RPBE on rescaled rev-vdW-DF2 geometries run on atomic Cl on the Si-terminated tetragonal WSi2(112) surface, 1.2 Cl atoms/nm², most stable site (remark: the same calculation in rev-vdW-DF2 missed its lab check on pure metals) finished: adsorption energy (Cl taken from gaseous HCl minus ½ H2, negative if exothermic) = -1.31 eV